* anatase-phase TiO2(101) slab, bare at the start, after O → 2 F replacement at 5.2 O sites per nm², 1.16 nm² surface cell: r2SCAN+rVV10 number of broken back bonds in the cell 0.0
* otherwise H-terminated Ge(110), band of the Si-C stretch of CH3 bonded to Si (mixed with the wag of SiH2 bonded to C and Ge; one mode per cell) at the reacting site after the step SiH3CH3(g) → SiH2CH3* + H* (at two bonded surface atoms (bare Ge and bare Ge)), cell area 1.4 nm²: PBEsol (remark: not checked against measurements; the product may have lower forms) infrared intensity (per cell, field normal to the surface) 17 km/mol
* isolated Cu adatom on Ru(0001) with 25% Ti in the top layer: transition-state theory on PBEsol with r2SCAN+rVV10's prefactor (remark: not checked against measurements; the added element's arrangement is assumed) rate per path of hopping in the easiest direction (25 °C) 160000 s⁻¹, rate per path of hopping in the easiest direction (100 °C) 4.3e+06 s⁻¹, rate per path of hopping in the easiest direction (250 °C) 1.9e+08 s⁻¹, rate per path of hopping in the easiest direction (400 °C) 1.5e+09 s⁻¹
* gas-phase dissociation GeMe3I → GeMe3 + I: r2SCAN-D4//ωB97X-D3(BJ) (remark: not checked against measurements) bond dissociation energy at 0 K 3.14 eV
* single W atom on freestanding h-BN monolayer with a 21.8° tilt grain boundary of pentagon-heptagon (5-7) pairs containing N-N bonds: RPBE on r2SCAN+rVV10 geometries (remark: not checked against measurements; a trap on the path costs more to leave; from below, a trap on the path costs more to leave; the highest hop lies on one face, not in the crossing; assumes that the spin changes freely) barrier to pass through the sheet from where it lands (from above) 0.59 eV, barrier to pass through the sheet from where it lands (from below) 0.65 eV
* hexagonal gallium nitride, Sb_Ga, charge +1, spin 1/2, about C3v symmetry, nucleus: Ga with 4 N at 1.92 to 1.97 Å, 3.88 Å from the atom with the most spin, mean of 6 alike: DD-PBE0 on HSE06 geometries quadrupole coupling eQVzz/h of ⁶⁹Ga 13.0 MHz, net spin on the atom (in its Voronoi cell) 0.003 electrons
* atomic H adsorbed on Si(111), with one OH on each top Si atom, adsorbate density 0.87 nm^-2: r2SCAN+rVV10 (remark: an idealized termination; a bond of the surface opens) net Bader charge on the adsorbate -0.69 e, vacuum level shift on adsorption 0.20 eV, magnitude of the adsorbate's Hirshfeld spin moment 0.03 μB
* surface step [AlH2(Me-amd)]_ads → [AlH2]_ads + [Me-amd]_ads on the Rh(111) facet, Me-amd: N,N'-dimethylacetamidinate: RPBE//rev-vdW-DF2 (remark: a bond is so stretched that an adsorbate may be little more than its pieces) activation barrier from the adsorbed reactant 1.50 eV
* the gas-phase dissociation CoCl2(SMe2)⁻ → CoCl(SMe2)⁻ (as loosely held pieces) + Cl: ωB97M-V//ωB97X-D3(BJ) (remark: not checked against measurements; a ground state's spin is unsure) dissociation energy at 0 K 4.72 eV
* unsupported (0001) nanosheet of 6 cation layers taken from the wurtzite polymorph of AlN (P6_3mc), 2×2 cell (33 Å²), adsorbed ion pairs at 2 per cell, F⁻ on the positive face, H⁺ on the negative face: r2SCAN+rVV10 (remark: the same calculation in HSE06 missed its lab check; sensitive to the arrangement of H; the k-mesh can miss a band edge) ionisation energy (from the bulk band edge, polarization's positive face) 7.86 eV, ionisation energy (from the bulk band edge, polarization's negative face) 7.35 eV
* gas-phase dissociative electron attachment e⁻ + PMe2(SMe) → PMe2⁻ + SMe: B2GP-PLYP-D3(BJ)//ωB97X-D3(BJ) (remark: not checked against measurements) thermochemical threshold energy at 0 K 2.28 eV
* gallium arsenide in F-43m, V_As at the Ga core of the 30° Shockley partial dislocation, Burgers vector 1/6⟨112⟩, line along ⟨110⟩, glide plane (111), core structure: glide set, with its core atoms paired along the line, one defect per 16.0 Å of line: HSE06 on r2SCAN geometries (remark: not checked against measurements) most stable charge state (at the core, Fermi level at mid-gap) 1 e, most stable charge state (in the bulk, Fermi level at mid-gap) 1 e, transition level above the bulk valence band (+3/+1, in the bulk) 0.08 eV, transition level above the bulk valence band (+1/-1, in the bulk) 0.80 eV, transition level above the bulk valence band (-1/-3, in the bulk) 1.13 eV
* amorphous indium gallium zinc oxide (In:Ga:Zn = 3:2:1 in atomic ratio) with interstitial hydrogen, 174-atom supercell, sample 6, EF at the CBM, referenced to ½H2: DD-PBE0 (remark: a learned potential made the glass; the activation energy is too high, to judge by measurements) lowest formation energy plus long-range migration barrier (charge +1) 0.53 eV
* Mo(110)-(2×1) with 0.5 ML of O in threefold hollow sites, surface Mo atom (bonded to 2 O and 10 Mo, and to Si of the adsorbate; 1.1 Å below the adsorbate-free surface's top heavy atom) beside intact adsorbed Si2H6, 0.89 nm⁻² coverage: r2SCAN ΔSCF on r2SCAN+rVV10 geometries (remark: its lab check passed, but had no case like this; partly dissociated, with a bond stretched by over 18%) core-level Mo 3d5/2 binding energy (from the Fermi level, calibrated to one measured line) 228.24 eV, core-level Mo 3d5/2 binding-energy shift (relative to the substrate's own line) 0.34 eV, initial-state part of the Mo 3d5/2 shift (relative to the substrate's own line) 0.42 eV, final-state (screening) part of the Mo 3d5/2 shift (relative to the substrate's own line) -0.08 eV
* monoclinic (P21/c) ZrO2 with Y on 12.5% of the cation sites, Ce on 6.25% of the cation sites and compensating vacancies on 3.12% of the O sites, stress-free, one quasi-random Zr26Y4Ce2O62 cell: r2SCAN+rVV10 effective coordination number of Y 6.6, mean bond length of Y 2.279 Å, effective coordination number of Zr 6.5, mean bond length of Zr 2.136 Å, effective coordination number of Ce 6.7, mean bond length of Ce 2.272 Å
* adsorbed cyclo-C(C)CCHCHCH on the (211) surface of iridium: optB88-vdW//rev-vdW-DF2 (remark: the same calculation in rev-vdW-DF2 missed its lab check) formation energy (against CH4(g) and H2(g)) 5.90 eV